DFT results

We ran r2SCAN on r2SCAN+rVV10 geometries on a Ta atom (in C6H20N4Ta; bonded to 4 N, and to O of the surface) of the adsorbed product of the step O-Ta(NMe2)4* + NH3 → O-Ta(NH2)(NMe2)3* + HNMe2 (earlier: Ta(NMe2)5 binds at O-H and loses NMe2 as HNMe2) on α-cristobalite SiO2 (101) with silanol number αOH = 4.9 nm⁻² (single silanols) (θ = 0.61 nm⁻²) (remark: the product may have lower forms) and found that its initial-state Bader charge of Ta (no core hole) is 2.63 e, its net Bader charge of the core-ionized tantalum atom, core-hole charge included is 2.37 e and its Bader electrons gained by the adsorbate upon core-hole creation (overestimates the charge transfer) is 0.21. We ran r2SCAN on r2SCAN+rVV10 geometries on a surface Ta atom (bonded to 3 N, and to O and Mo of the adsorbate; level with the adsorbate-free surface's top heavy atom; one of 2 alike) beside reacted MoO2Cl2 (split into ClMo (on Ta), 2 × O (on Ta) and Cl (on Ta)) on bare θ-TaN(0001), ending in Ta (θ = 1.12 nm⁻²) (remark: the surface is metastable, as it has a lower form; other products may be lower) and found that its initial-state Bader charge of Ta (no core hole) is 1.22 e, its net Bader charge of the core-ionized tantalum atom, core-hole charge included is 0.63 e and its spread of initial-state Ta 4f7/2 binding-energy shifts over like sites (maximum minus minimum) is 0.09 eV. We ran DFT-r2SCAN on tantalum substituting for nickel (Ta_Ni) in nickel silicide (NiSi2) (Fm-3m) and found that its Ta Bader charge is 0.60 e, its μ(Ta) is 0.44 μ_B, its V_rel is 15.8 Å³ and its shortest Ta-Si interatomic distance is 2.49 Å. When Ta migration by the interstitial mechanism in Mo3Si (Pm-3n) is calculated with DFT-r2SCAN, the QTAIM (Bader) net atomic charge of Ta at the saddle point is 0.36 e, the magnetic moment of Ta at the transition state is 0 μ_B, the saddle-point relaxation volume is 28.9 Å³, the shortest Ta-Mo interatomic distance at the saddle point is 2.27 Å and the shortest Ta-Si interatomic distance at the saddle point is 2.48 Å.